Task: estimate the BEEF-vdW on rev-vdW-DF2 geometries result for an ordered monolayer of the amine C4H11N (R-NH2 → RNH2*, R = butyl) on bare W(110) (remark: this kind of calculation missed its lab check).
Answer: packing density with the lowest energy per molecule (out of 3.54, 4.04 and 4.72) 3.54 molecules/nm²

Q: What does r²SCAN+rVV10 on rev-vdW-DF2 geometries give for an ordered monolayer of the silanetriol C8H20O3Si (O-H* + R-Si(OH)3 → O-Si(OH)2R* + H2O, R = octyl) on 4H-SiC(0001), with one OH on each top Si atom (remark: this kind of calculation missed its lab check; on the hexagonally stacked one of this polytype's two terraces; the silanes aren't cross-linked)?
A: The packing density with the lowest energy per molecule (out of 3.49, 4.07 and 4.88) is 4.07 molecules/nm².

Task: estimate the r²SCAN+rVV10 on rev-vdW-DF2 geometries result for an ordered monolayer of the phosphonic acid C10H6F17O3P (R-PO(OH)2 → RPO3H* + H*, R = 1H,1H,2H,2H-perfluorodecyl, H* on a surface anion) on (-111) face of bare monoclinic ZrO2 (remark: this kind of calculation missed its lab check; at one density or more, protons moved, so the layer isn't quite the equation's product).
Answer: packing density with the lowest energy per molecule (out of 2.25 and 3.38) 2.25 molecules/nm²

Task: estimate the BEEF-vdW on rev-vdW-DF2 geometries result for an ordered monolayer of the phosphonic acid C11H26NO3P (R-PO(OH)2 → RPO3H* + H*, R = 11-aminoundecyl, H* on a surface anion) on (-111) face of bare monoclinic HfO2 (remark: this kind of calculation missed its lab check; at one density or more, a proton has passed between the heads, so the equation gives their average form; at one density or more, protons moved, so the layer isn't quite the equation's product).
Answer: packing density with the lowest energy per molecule (out of 2.29 and 4.58) 2.29 molecules/nm²

Q: What does r²SCAN+rVV10 on rev-vdW-DF2 geometries give for an ordered monolayer of the phosphonic acid C12H24F3O3P (R-PO(OH)2 → RPO3H* + H*, R = 12,12,12-trifluorododecyl, H* on a surface anion) on clean Cu2O(111) surface (remark: this kind of calculation missed its lab check; a non-stoichiometric surface may be more stable; at one density or more, includes a rearrangement of the surface; at one density or more, a proton has passed between the heads, so the equation gives their average form)?
A: The packing density with the lowest energy per molecule (out of 2.15 and 3.23) is 2.15 molecules/nm².

Task: estimate the r²SCAN+rVV10 on rev-vdW-DF2 geometries result for an ordered monolayer of the phosphonic acid C4H11O3P (R-PO(OH)2 → RPO3H* + ½ H2, R = butyl) on clean Ta(110) (remark: this kind of calculation missed its lab check; at one density or more, a proton has passed between the heads, so the equation gives their average form).
Answer: packing density with the lowest energy per molecule (out of 3.72, 4.35 and 5.21) 4.35 molecules/nm²

Q: What does rev-vdW-DF2 give for an ordered monolayer of the phosphonic acid C6H7O3P (R-PO(OH)2 → RPO3* + H2, R = phenyl) on clean Cu(111) (remark: this kind of calculation missed its lab check; at one density or more, includes a rearrangement of the surface; at one density or more, without spin, though the layer may be magnetic)?
A: The packing density with the lowest energy per molecule (out of 3.64, 4.55 and 5.21) is 4.55 molecules/nm².

Q: What does BEEF-vdW on rev-vdW-DF2 geometries give for an ordered monolayer of the phosphonic acid C11H25O4P (R-PO(OH)2 → RPO3H* + H*, R = 11-hydroxyundecyl, H* on a surface anion) on pristine anatase TiO2(101) (remark: this kind of calculation missed its lab check; at one density or more, protons moved, so the layer isn't quite the equation's product)?
A: The packing density with the lowest energy per molecule (out of 2.58, 3.45 and 5.17) is 3.45 molecules/nm².

Q: What does r²SCAN+rVV10 on rev-vdW-DF2 geometries give for an ordered monolayer of the thiol C12H23F3S (R-SH → RS* + ½ H2, R = 12,12,12-trifluorododecyl) on clean Ru(0001) (remark: this kind of calculation missed its lab check)?
A: The packing density with the lowest energy per molecule (out of 3.17, 3.97 and 4.54) is 3.17 molecules/nm².

Task: estimate the BEEF-vdW on rev-vdW-DF2 geometries result for an ordered monolayer of the silanetriol C11H24O3Si (O-H* + R-Si(OH)3 → O-Si(OH)2R* + H2O, R = undec-10-enyl) on α-cristobalite SiO2(101) (4.9 single silanols/nm²) (remark: this kind of calculation missed its lab check; the silanes aren't cross-linked).
Answer: packing density with the lowest energy per molecule (out of 2.45 and 4.9) 2.45 molecules/nm²

Q: What does optB88-vdW on rev-vdW-DF2 geometries give for an ordered monolayer of the sulfonic acid C12H26O3S (R-SO3H → RSO3* + ½ H2, R = dodecyl) on clean Mo(110) (remark: this kind of calculation missed its lab check)?
A: The packing density with the lowest energy per molecule (out of 3.58, 4.09 and 4.77) is 4.77 molecules/nm².

Task: estimate the rev-vdW-DF2 result for an ordered monolayer of the phosphonic acid C10H6F17O3P (R-PO(OH)2 → RPO3H* + ½ H2, R = 1H,1H,2H,2H-perfluorodecyl) on clean Au(111) (remark: this kind of calculation missed its lab check; without the herringbone reconstruction).
Answer: packing density with the lowest energy per molecule (out of 2.29, 2.75 and 3.43) 3.43 molecules/nm²